Computed values

crystal	system	theory	remark	result
am-Ga2O3	Ga atom (bonded to 5 O; 3.22 Å from the defect) at interstitial H (charge -1; as a hydroxyl; nearest metals Ga at 2.5 Å, Ga at 2.5 Å, Ga at 2.7 Å, Ga at 3.2 Å and Ga at 3.2 Å)	r2SCAN	such values missed their lab check; a learned potential made the glass; metals trap two of the electrons	gallium-71 quadrupolar coupling C_Q -18.8 MHz; asymmetry parameter of the nuclear quadrupole interaction 0.59
amorphous In-Ga-Zn oxide (In:Ga:Zn = 1:3:6)	Ga atom (bonded to 4 O; 3.22 Å from the defect) at interstitial H (charge +1; as a hydroxyl; nearest metals Zn at 2.3 Å, Zn at 2.4 Å, Zn at 2.5 Å, Ga at 2.8 Å and Zn at 2.8 Å)	LAK on r2SCAN geometries	such values missed their lab check; a learned potential made the glass	gallium-71 quadrupolar coupling C_Q 14.7 MHz
indium gallium oxide (amorphous, 1 In per 1 Ga)	Ga atom (bonded to 4 O; to 5 O without the defect; 2.39 Å from the defect) at an O vacancy holding one H (charge +1; as H on metal; the missing O was bonded to 2 In and 2 Ga; nearest metals Ga at 2.1 Å, In at 2.2 Å, Ga at 2.4 Å, In at 2.9 Å and In at 3.4 Å)	r2SCAN	such values missed their lab check; a learned potential made the glass; the structure isn't a minimum in HSE06	gallium-71 quadrupolar coupling C_Q 13.4 MHz; asymmetry parameter of the nuclear quadrupole interaction 0.84
amorphous phase of In-Ga-Zn-O with 1:4:1 cation stoichiometry	Ga atom (bonded to 4 O and 1 H; to 4 O without the defect; 1.68 Å from the defect) at an O vacancy holding one H (charge +1; as H on metal; the missing O was bonded to 2 Ga and 1 Zn; nearest metals Zn at 1.6 Å, Ga at 1.7 Å, Ga at 3.1 Å, Ga at 3.1 Å and Ga at 3.3 Å)	LAK on r2SCAN geometries	such values missed their lab check; a learned potential made the glass	gallium-71 quadrupolar coupling C_Q 11.4 MHz
amorphous phase of In-Ga-Zn-O with 3:2:1 cation stoichiometry	Ga atom (bonded to 5 O; 3.35 Å from the defect) at an O vacancy holding two H (charge 0; as two H on metals; the missing O was bonded to 2 In, 1 Ga and 1 Zn; nearest metals Zn at 1.7 Å, Ga at 2.0 Å, In at 2.8 Å, In at 2.8 Å and In at 3.2 Å)	r2SCAN	such values missed their lab check; a learned potential made the glass; includes a lasting rearrangement of the glass	gallium-71 quadrupolar coupling C_Q 15.7 MHz; asymmetry parameter of the nuclear quadrupole interaction 0.88
indium gallium oxide (amorphous, 1 In per 2 Ga)	Ga atom (bonded to 5 O; 3.37 Å from the defect) at an O vacancy with one H 4.3 Å away (charge +1; as H on metal; the missing O was bonded to 1 In and 2 Ga; the metals nearest to the vacant site are Ga at 1.9 Å, In at 2.0 Å, Ga at 2.3 Å, In at 2.9 Å and Ga at 3.5 Å)	LAK on r2SCAN geometries	such values missed their lab check; a learned potential made the glass	gallium-71 quadrupolar coupling C_Q 14.0 MHz
amorphous phase of In-Ga-Zn-O with 1:2:1 cation stoichiometry	Ga atom (bonded to 5 O at 1.91 to 2.00 Å), quenched, defect-free, sample ID 8	r2SCAN	such values missed their lab check; a learned potential made the glass	gallium-71 quadrupolar coupling C_Q 22.5 MHz; asymmetry parameter of the nuclear quadrupole interaction 0.18
gallium zinc oxide (amorphous, 2 Ga per 1 Zn)	Ga atom (with a share of the trapped electrons; neighbours O at 1.89, 1.90 and 1.97 Å; nearest metal Ga at 2.43 Å; 1.75 Å from the defect) at an O vacancy holding one H (charge -1; as H on metal; the missing O was bonded to 3 Ga; nearest metals Ga at 1.2 Å, Ga at 1.8 Å, Ga at 2.8 Å, Ga at 2.9 Å and Zn at 3.5 Å)	HSE06 on r2SCAN geometries	such values missed their lab check; a learned potential made the glass; metals trap two of the electrons	gallium-71 quadrupolar coupling C_Q -26.8 MHz; asymmetry parameter of the nuclear quadrupole interaction 0.73
amorphous In-Ga-Zn oxide (In:Ga:Zn = 1:3:2)	Ga atom (bonded to 5 O; to 4 O without the defect; 3.44 Å from the defect) at an O vacancy holding one H (charge +1; as H on metal; the missing O was bonded to 3 Ga; nearest metals Ga at 1.8 Å, Ga at 1.8 Å, Ga at 3.3 Å, Ga at 3.4 Å and Ga at 3.4 Å)	r2SCAN	such values missed their lab check; a learned potential made the glass	gallium-71 quadrupolar coupling C_Q -22.8 MHz; asymmetry parameter of the nuclear quadrupole interaction 0.34
amorphous In-Ga-Zn oxide (In:Ga:Zn = 2:3:1)	Ga atom (bonded to 4 O at 1.83 to 1.93 Å), defect-free, quenched sample 3	HSE06 on r2SCAN geometries	such values missed their lab check; a learned potential made the glass; the sign means little, as η is near 1	gallium-71 quadrupolar coupling C_Q 18.0 MHz
amorphous Ga-Zn oxide (Ga:Zn = 5:1)	Ga atom (with a share of the trapped electrons; neighbours O at 1.92, 1.95 and 2.04 Å; nearest metal Ga at 2.52 Å; 1.59 Å from the defect) at an O vacancy (charge 0; the missing O was bonded to 2 Ga and 1 Zn; nearest metals Ga at 1.2 Å, Ga at 1.6 Å, Zn at 2.5 Å, Ga at 3.1 Å and Ga at 3.3 Å)	HSE06 on r2SCAN geometries	such values missed their lab check; a learned potential made the glass	gallium-71 quadrupolar coupling C_Q -27.1 MHz; asymmetry parameter of the nuclear quadrupole interaction 0.47
indium gallium oxide (amorphous, 1 In per 5 Ga)	Ga atom (bonded to 4 O at 1.80 to 1.86 Å), quenched, defect-free, sample ID 8	HSE06 on r2SCAN geometries	such values missed their lab check; a learned potential made the glass	gallium-71 quadrupolar coupling C_Q 20.3 MHz